First-principles data

Calculations on a germanium-for-bismuth substitution (Ge_{Bi}) in a sheet of SiBiTe3 (1 in every 6 substituted) with LDA (remark: doubtful: it includes the strain energy of another functional's geometry) yield a substitution energy E_sub of 0.8 eV.

With HSE06, we obtain for an iodine-for-tellurium substitution (I_{Te}) (site 1 of 2) in La8GeP3Te4 (space group R-3m) (1 in every 8 substituted) (remark: doubtful: it includes the strain energy of another functional's geometry) a substitution energy E_sub of 0.9 eV.

With MACE-MPA-0 (machine-learned potential), we obtain for a gallium-for-silicon substitution (Ga_{Si}) (site 2 of 3) in SnPt3La2Si4 (space group C222) (1 in every 12 substituted) a substitution energy E_sub of 0.2 eV.

With r2SCAN, we obtain for a lead-for-germanium substitution (Pb_{Ge}) in Fe6BGe2 (space group P-62m) (1 in every 6 substituted) a substitution energy E_sub of 2.4 eV.

With HSE06, we obtain for a gallium-for-boron substitution (Ga_{B}) in beta-sodium tetrahydridoborate (space group P42/nmc) (1 in every 8 substituted) (remark: doubtful: it includes the strain energy of another functional's geometry) a substitution energy E_sub of 1.8 eV.

With PBEsol, we obtain for Ge substituting for Ga in Hf5Ga (space group Cmmm) (1 in 6) a substitution energy E_sub of -0.2 eV.

With HSE06, we obtain for a rhenium-for-germanium substitution (Re_{Ge}) (site 2 of 2) in alpha-trigermanium tetranitride (1 in every 12 substituted) (remark: doubtful: two programs disagree under PBEsol) a substitution energy E_sub of 3.1 eV.

With BEEF-vdW, we obtain for a gallium-for-mercury substitution (Ga_{Hg}) (next to 2 Se and 2 Te) in Hg4Cd2Se3Te3 (space group Cm) (1 in every 12 substituted) (remark: doubtful) a substitution energy E_sub of -0.6 eV.